DFT results

Within HSE06, PdPtIn2 in Fm-3m is found to have a bulk modulus B0 of 145 GPa.

PbSe in P21/m (at 1.5 GPa) was studied in PET-MAD-S 1.6 (machine-learned potential) (remark: without LO-TO splitting), where its highest-frequency Γ mode without LO–TO splitting equals 162 1/cm.

Within r2SCAN, cobalt aluminide in P4/mmm is found to have a ρλ along the c-axis of 18.77 10⁻¹⁶ Ω m².

Within PBEsol, Li3PTeSe3 in Cm (-0.75% biaxial strain in the (100) plane) is found to have an E_strain of 0.445 meV atom⁻¹ and a mean in-plane stress σ∥ (positive = tensile) of -0.383 GPa.

Within PBEsol, Mo3RhPt2 in P4/mmm (remark: without LO-TO splitting) is found to have a highest-frequency Γ mode without LO–TO splitting of 239 1/cm.

ordered Ta3Mo0.5W1.5 in Amm2 was studied in HSE06, where its theoretical band-gap energy equals 0.00 eV.

Within r2SCAN, ordered Mo0.25W0.75O3 in Pm (+1.6% biaxial strain parallel to (001), zero out-of-plane strain) (remark: without LO-TO splitting) is found to have a highest-frequency Γ mode without LO–TO splitting of 1015 1/cm.

Al3GaSb2Bi2 in Fmm2 was studied in HSE06 (remark: without LO-TO splitting), where its highest-frequency Γ mode without LO–TO splitting equals 323 1/cm.

NaInSe2 in C2 (at the lattice parameters of NaInS2) was studied in r2SCAN, where its average nearest-neighbour interatomic distance equals 2.613 Å and its average nearest-neighbor distance at the 2-coordinate Se site equals 2.556 Å.

Within PBEsol, B2PAs in P-4m2 (at 12 gigapascals) is found to have a volume per atom of 11.7 Å³/atom.

Within optB88-vdW, ZrSnBr8 in P2 is found to have a me* of 1.82 m_e.

GeGaAsTe in P3m1 was studied in r²SCANh (remark: doubtful: the step to a band edge, which was taken from another method's bands, may not hold here), where its theoretical band-gap energy equals 0.38 eV.

VWSe3Te in P3m1 (on the lattice of NbWSe3Te) was studied in PBEsol+SOC, where its net magnetic moment μ equals 0.14 Bohr magnetons per atom.

Hf5Cr in Cmmm was studied in r2SCAN, where its density of states within about 0.2 eV of the Fermi energy equals 1.091 states/eV per atom.

Experimentally, Ta2O5 (phase not stated) at ambient pressure has an electronic permittivity of 4.8 and a refractive index of 2.28 (at 400 nm). tantalum pentoxide in C2/m (at 9 gigapascals) was studied in r2SCAN, where its min. optical phonon freq. at Γ (imag. as negative) equals -141.6 1/cm, its mean clamped-ion dielectric constant equals 4.897 and its polarization-averaged long-wavelength refractive index equals 2.213.

CaAl2As2 in R-3m was studied in PBEsol (remark: without LO-TO splitting), where its highest-frequency Γ mode without LO–TO splitting equals 420 1/cm.